{"formula": "V2TiO5", "sg": "Cmcm", "xc": "HSE06", "a-axis lattice constant [Å]": 3.723, "b [Å]": 9.912, "cell length c [Å]": 9.830, "density [g/cc]": 4.207, "average nearest-neighbor distance [Å]": 1.918, "minimum interatomic distance [Å]": 1.857, "expt.": "V2TiO5 (berdesinskiite, C2/c): density 4.536 g/cm³ (from X-ray cell)"}
{"formula": "monoclinic Mg4NiB15", "sg": "No. 8", "case": "middle impurity pair", "xc": "r2SCAN", "a-axis lattice constant [Å]": 10.28, "b [Å]": 8.897, "cell length c [Å]": 9.464, "d_min(Ni–Ni) [Å]": 2.571}